gaseous In(SiMe3)Cl2, name: dichloro(trimethylsilyl)indium | binary-encounter-Bethe (BEB) theory on G0W0 levels//ωB97X-D3(BJ) (remark: not checked against measurements) | 70 eV total electron ionisation (EI) cross-section 24.0 Å² | 100 eV total electron ionisation (EI) cross-section 23.0 Å² | 200 eV total electron ionisation (EI) cross-section 18.0 Å² | 500 eV total electron ionisation (EI) cross-section 10.5 Å² | 1000 eV total electron ionisation (EI) cross-section 6.36 Å²
gaseous Si(OtBu)2, name: bis(tert-butoxo)silicon | binary-encounter-Bethe (BEB) theory on G0W0 levels//ωB97X-D3(BJ) (remark: not checked against measurements) | 70 eV total electron ionisation (EI) cross-section 29.8 Å² | 100 eV total electron ionisation (EI) cross-section 29.0 Å² | 200 eV total electron ionisation (EI) cross-section 23.1 Å² | 500 eV total electron ionisation (EI) cross-section 13.5 Å² | 1000 eV total electron ionisation (EI) cross-section 8.21 Å²
gaseous CrCl, name: chromium monochloride | binary-encounter-Bethe (BEB) theory on G0W0 levels//ωB97X-D3(BJ) (remark: not checked against measurements) | 70 eV total electron ionisation (EI) cross-section 8.53 Å² | 100 eV total electron ionisation (EI) cross-section 8.31 Å² | 200 eV total electron ionisation (EI) cross-section 6.76 Å² | 500 eV total electron ionisation (EI) cross-section 4.11 Å² | 1000 eV total electron ionisation (EI) cross-section 2.53 Å²
gaseous SiH(OH), name: hydrido(hydroxo)silicon | binary-encounter-Bethe (BEB) theory on G0W0 levels//ωB97X-D3(BJ) (remark: not checked against measurements) | 70 eV total electron ionisation (EI) cross-section 5.92 Å² | 100 eV total electron ionisation (EI) cross-section 5.66 Å² | 200 eV total electron ionisation (EI) cross-section 4.42 Å² | 500 eV total electron ionisation (EI) cross-section 2.56 Å² | 1000 eV total electron ionisation (EI) cross-section 1.55 Å²
gaseous GeH3(tBu), name: (tert-butyl)germane | binary-encounter-Bethe (BEB) theory on G0W0 levels//ωB97X-D3(BJ) (remark: not checked against measurements) | 70 eV total electron ionisation (EI) cross-section 16.6 Å² | 100 eV total electron ionisation (EI) cross-section 15.8 Å² | 200 eV total electron ionisation (EI) cross-section 12.2 Å² | 500 eV total electron ionisation (EI) cross-section 6.95 Å² | 1000 eV total electron ionisation (EI) cross-section 4.16 Å²
gaseous TePhCl, name: chloro(phenyl)tellurium | binary-encounter-Bethe (BEB) theory on G0W0 levels//ωB97X-D3(BJ) (remark: not checked against measurements) | 70 eV total electron ionisation (EI) cross-section 22.8 Å² | 100 eV total electron ionisation (EI) cross-section 21.6 Å² | 200 eV total electron ionisation (EI) cross-section 16.5 Å² | 500 eV total electron ionisation (EI) cross-section 9.43 Å² | 1000 eV total electron ionisation (EI) cross-section 5.65 Å²
gaseous TaPhF4, name: tetrafluoro(phenyl)tantalum | binary-encounter-Bethe (BEB) theory on G0W0 levels//ωB97X-D3(BJ) (remark: not checked against measurements) | 70 eV total electron ionisation (EI) cross-section 21.2 Å² | 100 eV total electron ionisation (EI) cross-section 21.5 Å² | 200 eV total electron ionisation (EI) cross-section 18.1 Å² | 500 eV total electron ionisation (EI) cross-section 11.2 Å² | 1000 eV total electron ionisation (EI) cross-section 6.97 Å²
gaseous SiCl2I2, name: dichlorodiiodosilane | binary-encounter-Bethe (BEB) theory on G0W0 levels//ωB97X-D3(BJ) (remark: not checked against measurements) | 70 eV total electron ionisation (EI) cross-section 20.0 Å² | 100 eV total electron ionisation (EI) cross-section 18.5 Å² | 200 eV total electron ionisation (EI) cross-section 13.7 Å² | 500 eV total electron ionisation (EI) cross-section 7.57 Å² | 1000 eV total electron ionisation (EI) cross-section 4.47 Å²